Cr$_{3}$O$_{2}$(BO$_{3}$)$_{2}$ in #2; DFT (PBE); atomic volume 9.1 A^3/atom
CoNi5Ga in Cm; DFT (r2SCAN); atomic volume 10.9 A^3/atom